Computed values

We ran DFT-r2SCAN on ScGe (scandium monogermanide) (Cmcm) (remark: doubtful: it includes the strain energy of another functional's geometry) and found that its energy of formation is -0.9 eV per atom.
We ran MACE-MPA-0 (machine-learned potential) on PdNiGe (P4/nmm) and found that its volume is 14 Å³ per atom.
When a two-dimensional (2D) nanosheet of Sn3S5Se (Cm) (N = 2 layers) is calculated with HSE06@PBE (remark: doubtful), the ionization potential is 6.7 eV.
We ran HSE06+D3(BJ) on zincblende cadmium(II) selenide and found that its theoretical widest gap near the Fermi level is 1.656 eV and its theoretical gap between filled and empty levels is 1.656 eV. When it is measured, the band gap is 1.7 eV (sphalerite, 300 K, direct).
When SnSi4 (R3m) is calculated with DFT-HSE06, the theoretical widest gap near the Fermi level is 0.623 eV and the theoretical gap between filled and empty levels is 0.623 eV.
We ran DFT-PBE on a neutral V_{Ni} center in Ni3In (Pm-3m) (supercell of 32 atoms, under nickel-rich conditions) and found that its defect formation energy is 0.9 eV.
When spinel GeNi2O4 is calculated with DFT-PBE, the net moment is 0.6 μB per atom.
We ran DFT-PBE on Fe2CoNi(100) (I4/mmm) (3.6 Å slab) and found that its mean distance to the nearest neighbour is 2.423 Å, its distance between the film's outermost nuclei is 2.034 Å and its shortest distance between two atoms is 2.418 Å.